Relaxed structures from a DFT study of atomic I adsorbed on Si-terminated MnP-type RhSi(011) (axes b < a < c) precovered with 20.2 Rh per nm²

They can include metastable forms and reference structures, such as a clean host or a free molecule. Learned potentials proposed many of the starting structures, and made any amorphous part.

A slab (IRh80Si48), relaxed in rev-vdW-DF2 with the first 48 atoms held:
129
Lattice="13.2151 0 0 -5.5688 11.9845 0 0 0 25" pbc="T T F"
Si 12.645 1.027 6
Si 5.431 1.414 6
Si 7.949 4.023 6
Si 0.735 4.41 6
Si 3.253 7.019 6
Si 9.255 7.406 6
Si -1.443 10.016 6
Si 4.559 10.403 6
Rh 10.353 0.718 6.726
Rh 1.421 2.201 6.726
Rh 5.657 3.714 6.726
Rh 9.94 5.197 6.726
Rh 0.961 6.71 6.726
Rh 5.244 8.194 6.726
Rh -3.735 9.707 6.726
Rh 0.548 11.19 6.726
Rh 3.475 0.243 6.992
Rh 7.711 1.756 6.992
Rh -1.221 3.239 6.992
Rh 3.015 4.752 6.992
Rh 7.298 6.235 6.992
Rh -1.681 7.748 6.992
Rh 2.602 9.231 6.992
Rh 6.838 10.744 6.992
Si 3.701 2.543 7.718
Si 9.702 2.93 7.718
Si -0.995 5.539 7.718
Si 5.006 5.926 7.718
Si 7.524 8.535 7.718
Si 0.31 8.922 7.718
Si 2.828 11.531 7.718
Si -4.386 11.918 7.718
Si 0.161 2.173 8.795
Si 6.162 2.559 8.795
Si 8.68 5.169 8.795
Si 1.466 5.556 8.795
Si 3.984 8.165 8.795
Si -3.23 8.552 8.795
Si -0.712 11.161 8.795
Si 5.289 11.548 8.795
Rh 6.848 0.35 9.521
Rh 11.084 1.863 9.521
Rh 2.152 3.346 9.521
Rh 6.388 4.859 9.521
Rh -2.544 6.343 9.521
Rh 1.692 7.856 9.521
Rh 5.975 9.339 9.521
Rh -3.004 10.852 9.521
Rh 4.229 1.408 9.766
Rh 8.453 2.93 9.771
Rh -0.469 4.404 9.774
Rh 3.754 5.928 9.766
Rh 8.054 7.401 9.768
Rh -0.938 8.919 9.784
Rh 3.354 10.398 9.773
Rh 7.578 11.92 9.767
Si 1.97 1.069 10.543
Si 4.398 3.736 10.537
Si 5.793 7.061 10.542
Si 8.221 9.73 10.542
Si 9.092 0.738 10.551
Si 10.488 4.062 10.553
Si -0.304 6.729 10.561
Si 1.097 10.054 10.562
Si 5.612 0.339 11.568
Si 11.597 0.736 11.563
Si 0.904 3.335 11.56
Si 6.905 3.731 11.561
Si 9.433 6.324 11.567
Si 2.201 6.73 11.562
Si 4.73 9.331 11.562
Si -2.48 9.707 11.553
Rh 3.328 0.063 12.276
Rh 7.616 1.541 12.293
Rh -1.379 3.067 12.303
Rh 2.918 4.533 12.274
Rh 7.142 6.061 12.283
Rh 2.45 9.06 12.303
Rh 6.743 10.527 12.282
Rh 4.938 2.503 12.444
Rh 4.442 7.023 12.448
Rh -1.767 7.513 12.351
Rh 8.761 8.477 12.438
Rh 0.62 1.031 12.452
Rh 9.141 4.026 12.466
Rh 0.239 5.492 12.467
Rh -0.243 10.019 12.497
Rh 4.057 11.489 12.469
Si 2.939 2.034 13.721
Si 4.832 5.013 13.746
Si 6.759 8.032 13.721
Si 9.538 2.003 13.756
Si -1.754 5.045 13.759
Si 0.12 8.021 13.82
Si -4.554 11.014 13.768
Si 2.058 11.017 13.757
Rh 11.489 0.781 13.948
Rh 1.016 3.253 13.942
Rh 6.78 3.81 13.942
Rh 2.083 6.791 13.937
Rh 4.828 9.238 13.946
Rh -2.621 9.804 13.895
Rh 5.693 0.286 13.954
Rh 9.497 6.249 13.956
Rh 3.301 0.172 15.118
Rh -1.309 3.135 15.133
Rh 7.159 6.185 15.136
Rh 0.539 0.852 15.242
Rh 7.642 1.679 15.17
Rh 4.773 2.361 15.224
Rh 9.044 3.856 15.231
Rh 2.957 4.645 15.165
Rh 4.336 6.855 15.232
Rh -1.846 7.679 15.223
Rh 8.588 8.401 15.205
Rh 2.512 9.14 15.161
Rh 6.809 10.608 15.17
Rh 3.972 11.303 15.244
Rh 0.15 5.299 15.257
Rh -0.395 9.936 15.282
Rh 10.106 1.621 16.121
Rh 5.413 4.632 16.133
Rh -2.334 5.329 16.123
Rh 0.697 7.615 16.104
Rh 1.521 11.399 16.12
Rh 2.309 2.408 16.156
Rh 6.114 8.379 16.161
Rh -3.997 10.651 16.276
I -1.93 9.263 17.357

A slab (IRh80Si48), relaxed in rev-vdW-DF2 with the first 48 atoms held:
129
Lattice="13.2151 0 0 -5.5688 11.9845 0 0 0 25" pbc="T T F"
Si 12.645 1.027 6
Si 5.431 1.414 6
Si 7.949 4.023 6
Si 0.735 4.41 6
Si 3.253 7.019 6
Si 9.255 7.406 6
Si -1.443 10.016 6
Si 4.559 10.403 6
Rh 10.353 0.718 6.726
Rh 1.421 2.201 6.726
Rh 5.657 3.714 6.726
Rh 9.94 5.197 6.726
Rh 0.961 6.71 6.726
Rh 5.244 8.194 6.726
Rh -3.735 9.707 6.726
Rh 0.548 11.19 6.726
Rh 3.475 0.243 6.992
Rh 7.711 1.756 6.992
Rh -1.221 3.239 6.992
Rh 3.015 4.752 6.992
Rh 7.298 6.235 6.992
Rh -1.681 7.748 6.992
Rh 2.602 9.231 6.992
Rh 6.838 10.744 6.992
Si 3.701 2.543 7.718
Si 9.702 2.93 7.718
Si -0.995 5.539 7.718
Si 5.006 5.926 7.718
Si 7.524 8.535 7.718
Si 0.31 8.922 7.718
Si 2.828 11.531 7.718
Si -4.386 11.918 7.718
Si 0.161 2.173 8.795
Si 6.162 2.559 8.795
Si 8.68 5.169 8.795
Si 1.466 5.556 8.795
Si 3.984 8.165 8.795
Si -3.23 8.552 8.795
Si -0.712 11.161 8.795
Si 5.289 11.548 8.795
Rh 6.848 0.35 9.521
Rh 11.084 1.863 9.521
Rh 2.152 3.346 9.521
Rh 6.388 4.859 9.521
Rh -2.544 6.343 9.521
Rh 1.692 7.856 9.521
Rh 5.975 9.339 9.521
Rh -3.004 10.852 9.521
Rh 4.229 1.408 9.769
Rh 8.451 2.93 9.767
Rh -0.468 4.404 9.768
Rh 3.755 5.928 9.772
Rh 8.053 7.402 9.772
Rh -0.941 8.921 9.772
Rh 3.353 10.393 9.774
Rh 7.577 11.917 9.769
Si 9.091 0.738 10.546
Si 1.969 1.068 10.545
Si 4.399 3.734 10.544
Si 10.488 4.064 10.544
Si 5.793 7.06 10.549
Si 8.219 9.728 10.547
Si -0.295 6.727 10.552
Si 1.099 10.053 10.554
Si 5.607 0.338 11.567
Si 11.593 0.73 11.561
Si 0.907 3.334 11.559
Si 6.906 3.732 11.561
Si 9.432 6.331 11.562
Si 2.206 6.728 11.573
Si 4.724 9.321 11.562
Si -2.487 9.723 11.558
Rh 3.318 0.072 12.283
Rh 7.61 1.537 12.285
Rh -1.376 3.068 12.285
Rh 2.92 4.531 12.284
Rh 7.146 6.064 12.291
Rh -1.774 7.533 12.292
Rh 2.436 9.054 12.336
Rh 6.736 10.518 12.29
Rh 0.617 1.017 12.451
Rh 4.944 2.505 12.454
Rh 9.142 4.026 12.457
Rh 0.244 5.495 12.467
Rh 4.443 7.022 12.461
Rh 8.763 8.495 12.457
Rh -0.249 10.024 12.466
Rh 4.054 11.479 12.454
Si 2.959 2.039 13.739
Si 4.844 4.988 13.74
Si 6.755 8.039 13.736
Si 9.522 2.005 13.755
Si -1.742 5.024 13.757
Si 0.157 8.016 13.762
Si -4.56 10.986 13.754
Si 2.065 11.014 13.783
Rh 11.479 0.812 13.934
Rh 1.01 3.23 13.933
Rh 6.8 3.797 13.946
Rh 9.526 6.244 13.945
Rh -2.591 9.795 13.938
Rh 5.697 0.252 13.958
Rh 2.089 6.786 13.958
Rh 4.809 9.251 13.95
Rh 3.349 0.168 15.143
Rh 7.184 6.157 15.134
Rh -1.76 7.647 15.131
Rh 0.523 0.862 15.23
Rh 7.65 1.66 15.178
Rh -1.317 3.15 15.158
Rh 9.073 3.864 15.226
Rh 2.971 4.641 15.172
Rh 4.391 6.831 15.218
Rh 8.64 8.323 15.225
Rh 2.492 9.125 15.173
Rh -0.332 9.849 15.231
Rh 6.757 10.656 15.172
Rh 3.954 11.367 15.212
Rh 4.817 2.32 15.257
Rh 0.163 5.275 15.262
Rh 10.111 1.643 16.143
Rh 2.332 2.386 16.13
Rh 5.434 4.598 16.133
Rh -2.315 5.392 16.13
Rh 6.184 8.386 16.126
Rh -3.996 10.612 16.121
Rh 0.611 7.526 16.208
Rh 1.454 11.414 16.186
I 1.913 9.283 17.771

A slab (IRh80Si48), relaxed in rev-vdW-DF2 with the first 48 atoms held:
129
Lattice="13.2151 0 0 -5.5688 11.9845 0 0 0 25" pbc="T T F"
Si 12.645 1.027 6
Si 5.431 1.414 6
Si 7.949 4.023 6
Si 0.735 4.41 6
Si 3.253 7.019 6
Si 9.255 7.406 6
Si -1.443 10.016 6
Si 4.559 10.403 6
Rh 10.353 0.718 6.726
Rh 1.421 2.201 6.726
Rh 5.657 3.714 6.726
Rh 9.94 5.197 6.726
Rh 0.961 6.71 6.726
Rh 5.244 8.194 6.726
Rh -3.735 9.707 6.726
Rh 0.548 11.19 6.726
Rh 3.475 0.243 6.992
Rh 7.711 1.756 6.992
Rh -1.221 3.239 6.992
Rh 3.015 4.752 6.992
Rh 7.298 6.235 6.992
Rh -1.681 7.748 6.992
Rh 2.602 9.231 6.992
Rh 6.838 10.744 6.992
Si 3.701 2.543 7.718
Si 9.702 2.93 7.718
Si -0.995 5.539 7.718
Si 5.006 5.926 7.718
Si 7.524 8.535 7.718
Si 0.31 8.922 7.718
Si 2.828 11.531 7.718
Si -4.386 11.918 7.718
Si 0.161 2.173 8.795
Si 6.162 2.559 8.795
Si 8.68 5.169 8.795
Si 1.466 5.556 8.795
Si 3.984 8.165 8.795
Si -3.23 8.552 8.795
Si -0.712 11.161 8.795
Si 5.289 11.548 8.795
Rh 6.848 0.35 9.521
Rh 11.084 1.863 9.521
Rh 2.152 3.346 9.521
Rh 6.388 4.859 9.521
Rh -2.544 6.343 9.521
Rh 1.692 7.856 9.521
Rh 5.975 9.339 9.521
Rh -3.004 10.852 9.521
Rh 4.227 1.408 9.771
Rh 8.452 2.93 9.775
Rh -0.472 4.398 9.774
Rh 3.755 5.926 9.768
Rh 8.052 7.4 9.77
Rh -0.941 8.923 9.77
Rh 3.356 10.397 9.768
Rh 7.581 11.919 9.774
Si 4.397 3.734 10.547
Si -0.3 6.73 10.543
Si 5.793 7.059 10.546
Si 8.218 9.727 10.547
Si 1.098 10.056 10.544
Si 9.096 0.74 10.55
Si 1.966 1.068 10.561
Si 10.491 4.06 10.561
Si 5.611 0.342 11.562
Si 11.613 0.742 11.562
Si 0.902 3.326 11.557
Si 6.904 3.729 11.564
Si 9.428 6.329 11.563
Si 2.205 6.727 11.559
Si 4.737 9.325 11.563
Si -2.491 9.725 11.56
Rh 3.33 0.068 12.293
Rh 7.62 1.537 12.302
Rh 2.919 4.535 12.285
Rh 7.141 6.057 12.288
Rh -1.779 7.528 12.287
Rh 2.449 9.059 12.286
Rh 6.743 10.529 12.297
Rh -1.386 3.075 12.355
Rh 0.236 5.495 12.45
Rh 0.64 1.028 12.505
Rh 4.937 2.5 12.46
Rh 9.137 4.026 12.469
Rh 4.445 7.015 12.457
Rh 8.758 8.496 12.457
Rh -0.248 10.019 12.455
Rh 4.062 11.479 12.451
Si 2.937 2.04 13.741
Si 6.758 8.029 13.738
Si 2.057 11.023 13.728
Si 9.569 2.036 13.781
Si 4.834 5 13.753
Si -1.742 5.078 13.766
Si 0.136 8.003 13.756
Si -4.56 10.987 13.78
Rh 11.478 0.767 13.925
Rh 1.015 3.281 13.929
Rh 9.509 6.255 13.945
Rh 2.088 6.803 13.935
Rh 4.812 9.236 13.946
Rh -2.603 9.79 13.939
Rh 5.684 0.256 13.952
Rh 6.786 3.791 13.952
Rh 3.334 0.169 15.139
Rh 7.66 1.64 15.134
Rh -1.317 3.129 15.132
Rh 7.179 6.153 15.143
Rh 2.483 9.158 15.148
Rh 4.805 2.33 15.238
Rh 2.946 4.664 15.175
Rh 0.133 5.351 15.234
Rh 4.344 6.85 15.235
Rh -1.749 7.655 15.169
Rh 8.629 8.318 15.236
Rh -0.347 9.848 15.234
Rh 6.765 10.603 15.155
Rh 3.921 11.323 15.229
Rh 0.514 0.879 15.284
Rh 9.044 3.861 15.25
Rh 5.404 4.618 16.13
Rh -2.36 5.396 16.126
Rh 0.717 7.626 16.137
Rh 6.154 8.357 16.138
Rh -3.978 10.588 16.138
Rh 1.455 11.377 16.129
Rh 10.054 1.577 16.204
Rh 2.363 2.419 16.151
I -0.729 1.921 17.455

A slab (IRh80Si48), relaxed in rev-vdW-DF2 with the first 48 atoms held:
129
Lattice="13.2151 0 0 -5.5688 11.9845 0 0 0 25" pbc="T T F"
Si 12.645 1.027 6
Si 5.431 1.414 6
Si 7.949 4.023 6
Si 0.735 4.41 6
Si 3.253 7.019 6
Si 9.255 7.406 6
Si -1.443 10.016 6
Si 4.559 10.403 6
Rh 10.353 0.718 6.726
Rh 1.421 2.201 6.726
Rh 5.657 3.714 6.726
Rh 9.94 5.197 6.726
Rh 0.961 6.71 6.726
Rh 5.244 8.194 6.726
Rh -3.735 9.707 6.726
Rh 0.548 11.19 6.726
Rh 3.475 0.243 6.992
Rh 7.711 1.756 6.992
Rh -1.221 3.239 6.992
Rh 3.015 4.752 6.992
Rh 7.298 6.235 6.992
Rh -1.681 7.748 6.992
Rh 2.602 9.231 6.992
Rh 6.838 10.744 6.992
Si 3.701 2.543 7.718
Si 9.702 2.93 7.718
Si -0.995 5.539 7.718
Si 5.006 5.926 7.718
Si 7.524 8.535 7.718
Si 0.31 8.922 7.718
Si 2.828 11.531 7.718
Si -4.386 11.918 7.718
Si 0.161 2.173 8.795
Si 6.162 2.559 8.795
Si 8.68 5.169 8.795
Si 1.466 5.556 8.795
Si 3.984 8.165 8.795
Si -3.23 8.552 8.795
Si -0.712 11.161 8.795
Si 5.289 11.548 8.795
Rh 6.848 0.35 9.521
Rh 11.084 1.863 9.521
Rh 2.152 3.346 9.521
Rh 6.388 4.859 9.521
Rh -2.544 6.343 9.521
Rh 1.692 7.856 9.521
Rh 5.975 9.339 9.521
Rh -3.004 10.852 9.521
Rh 4.224 1.402 9.774
Rh 8.451 2.93 9.768
Rh -0.467 4.405 9.77
Rh 3.755 5.927 9.77
Rh 8.052 7.401 9.768
Rh -0.938 8.924 9.775
Rh 3.354 10.397 9.771
Rh 7.579 11.919 9.775
Si 9.093 0.738 10.547
Si 4.396 3.734 10.543
Si 10.489 4.064 10.545
Si -0.301 6.731 10.547
Si 5.794 7.06 10.543
Si 1.972 1.064 10.561
Si 8.223 9.728 10.55
Si 1.093 10.056 10.561
Si 5.599 0.331 11.557
Si 11.599 0.733 11.565
Si 0.909 3.334 11.562
Si 6.9 3.731 11.56
Si 9.433 6.332 11.563
Si 2.205 6.729 11.561
Si 4.738 9.331 11.562
Si -2.475 9.73 11.563
Rh 7.617 1.542 12.286
Rh -1.379 3.061 12.287
Rh 2.92 4.534 12.288
Rh 7.144 6.062 12.285
Rh -1.774 7.535 12.296
Rh 2.457 9.056 12.292
Rh 6.749 10.527 12.301
Rh 3.31 0.08 12.355
Rh 4.932 2.498 12.449
Rh 0.618 1.032 12.468
Rh 9.141 4.022 12.455
Rh 0.238 5.499 12.458
Rh 4.448 7.025 12.454
Rh 8.757 8.483 12.453
Rh -0.234 10.018 12.505
Rh 4.064 11.488 12.459
Si -1.762 5.026 13.74
Si 6.753 8.02 13.732
Si 2.064 11.023 13.744
Si 9.537 2.011 13.751
Si 2.954 2.079 13.766
Si 4.84 5.013 13.753
Si 0.141 7.994 13.778
Si -4.514 11.029 13.777
Rh 5.715 0.287 13.928
Rh 0.994 3.262 13.944
Rh 6.785 3.802 13.936
Rh 9.511 6.242 13.945
Rh 2.093 6.789 13.941
Rh -2.61 9.755 13.927
Rh 11.481 0.792 13.953
Rh 4.815 9.246 13.951
Rh 3.388 0.132 15.134
Rh -1.332 3.154 15.148
Rh -1.748 7.603 15.15
Rh 2.469 9.154 15.142
Rh 6.795 10.624 15.13
Rh 7.652 1.66 15.17
Rh 4.829 2.358 15.233
Rh 9.038 3.854 15.238
Rh 2.957 4.652 15.164
Rh 0.109 5.326 15.235
Rh 7.189 6.158 15.153
Rh 4.347 6.852 15.236
Rh 8.62 8.329 15.228
Rh 3.931 11.322 15.237
Rh 0.521 0.864 15.252
Rh -0.36 9.865 15.283
Rh 10.107 1.625 16.132
Rh 2.334 2.395 16.124
Rh 5.419 4.633 16.138
Rh -2.365 5.358 16.139
Rh 0.723 7.594 16.138
Rh 6.153 8.377 16.129
Rh -4.029 10.57 16.204
Rh 1.489 11.402 16.151
I -1.59 10.912 17.458
